Computed values

With r2SCAN-D4/SMD//B3LYP-D4 with no outer waters and a literature proton hydration energy, we obtain for the aqueous half-reaction [VO2Cl(H2O)3] + e⁻ ⇌ [VOCl(OH)2(H2O)]⁻ + H2O (remark: the same calculation in ωB97M-V/SMD missed its lab check; the method's mean absolute error on like measurements is 0.26 V) a standard reduction potential vs SHE of 0.27 V.

With RPBE//r2SCAN+rVV10, we obtain for the etch step (*Ge)3GeF + HCl(g) → (*Ge)2GeClF + *GeH (HCl breaking the Ge-Ge back bond) on Ge(111) with a monolayer of H (one on each outermost Ge atom) (in-plane cell area of 1.25 nm²) (remark: not checked against measurements) an adsorption energy before reaction (negative if bound) of -0.07 eV and a reaction energy (from the separated reactants to the product) of 0.78 eV.

Calculations on the aqueous cleavage of the Ge-Si bond of Ge(SiH3)3-SiH3 (a cluster model of SiGe) by OH⁻ (3 further explicit waters, etchant at 1 mol/L, direct path with no adduct) with PBE0-D3(BJ)/SMD//B3LYP-D4 (remark: this method missed its lab check; in ωB97M-V/SMD it lies below a neighboring minimum, so is no barrier from that side) yield a Gibbs energy of the first transition state relative to the separated reactants (Ge-O forms and Ge-Si breaks, 25 °C) of 124.1 kJ/mol.

With scalar-relativistic r2SCAN, we obtain for a two-atom system of uncharged Si and Cu in free space (for the lowest-energy unrestricted determinant found) an expectation value of S² (0.5 Å apart) of 0.76, an expectation value of S² (0.6 Å apart) of 0.76, an expectation value of S² (0.7 Å apart) of 3.76, an expectation value of S² (0.8 Å apart) of 3.76, an expectation value of S² (0.9 Å apart) of 3.75 and an expectation value of S² (1 Å apart) of 3.76.